{"formula": "amorphous oxide of Ga and Zn in the atomic ratio 5:1", "case": "Ga atom (neighbours O at 1.80, 1.83 and 1.84 Å; nearest metal Ga at 2.59 Å; 1.89 Å from the defect) at an O vacancy holding one H (charge 0; as H on metal; the missing O was bonded to 3 Ga; nearest metals Ga at 1.9 Å, Ga at 1.9 Å, Ga at 2.0 Å, Ga at 3.6 Å and Zn at 3.7 Å)", "xc": "HSE06 on r2SCAN geometries", "remark": "not checked against measurements; a learned potential made the glass; this method's Ga and In couplings were 30 to 70% too small in two measured radicals; the isotropic part lacks core polarization; this form is never the stable one in HSE06", "isotropic ⁶⁹Ga hyperfine coupling [MHz]": 1187, "principal ⁶⁹Ga hyperfine value (smallest in size) [MHz]": 1129, "principal ⁶⁹Ga hyperfine value (middle in size) [MHz]": 1132, "principal ⁶⁹Ga hyperfine value (largest in size) [MHz]": 1299}
{"formula": "low quartz (silica)", "case": "Ag_Si, in its lowest form at each charge", "xc": "DD-r2SCAN", "remark": "depends on the cell's size; not checked against measurements", "pressure coefficient of the transition level's height above the valence band (0/-1) [meV/GPa]": 131, "pressure coefficient of the transition level's depth below the conduction band (0/-1) [meV/GPa]": -2}
{"formula": "LiSrGe₂", "sg": "#62", "case": "r2SCAN structure, axes b < a < c", "xc": "DFT (PBEsol)", "product ρλ of resistivity and mean free path (constant mean free path, along a) [×10⁻¹⁶ Ω m²]": 24.6, "product ρλ of resistivity and mean free path (constant mean free path, along b) [×10⁻¹⁶ Ω m²]": 21.5, "product ρλ of resistivity and mean free path (constant mean free path, along c) [×10⁻¹⁶ Ω m²]": 98.3, "product ρλ of resistivity and mean free path (constant mean free path, from the conductivity's mean over directions) [×10⁻¹⁶ Ω m²]": 30.8}
{"formula": "gas-phase reaction GaMe2I → GaMeI + Me", "xc": "r2SCAN-D4//PBE0-D3(BJ)", "remark": "not checked against measurements", "bond dissociation enthalpy at 298 K [kJ/mol]": 281.0}
{"formula": "Ge + Mo system (two neutral atoms in free space)", "case": "lowest electronic state found, spin-unrestricted", "xc": "scalar-relativistic r2SCAN", "net number of unpaired spins (0.3 Å apart)": 2, "net number of unpaired spins (0.35 Å apart)": 2, "net number of unpaired spins (0.4 Å apart)": 2, "net number of unpaired spins (0.45 Å apart)": 2, "net number of unpaired spins (0.5 Å apart)": 0.00, "net number of unpaired spins (0.6 Å apart)": 0.00}
{"formula": "gas-phase reaction PCl2(SH) → PCl2 + SH", "xc": "CCSD(T)//PBE0-D3(BJ)", "remark": "not checked against measurements", "bond dissociation enthalpy at 298 K [kJ/mol]": 253.4}
{"formula": "amorphous Al₂O₃ surface at a coverage of 7.2 F atoms per nm²", "case": "C atom (bonded to 3 H and C; C-C 1.53 Å) of intact adsorbed AlEt3, coverage 0.90 per nm²", "xc": "HSE06 ΔSCF on r2SCAN+rVV10 geometries", "remark": "its lab check passed, but had no case like this; one small patch, and a learned potential made the glass; the surface is metastable, as it has a lower form; partly dissociated, with a bond stretched by over 18%; a bond of the surface opens", "core-level C 1s binding energy (from the vacuum level of the adsorbate-free surface, calibrated to one measured line) [eV]": 291.01}
{"formula": "Ge(110), with one H on each top Ge atom", "case": "band of the Ge-H stretch of GeH bonded to three Ge (12 modes per cell), 1.4 nm² cell", "xc": "r2SCAN+rVV10", "remark": "not checked against measurements; this method's intensities are noisy on Si and Ge, and weak ones by twofold or more", "infrared intensity (per cell, field normal to the surface) [km/mol]": 200}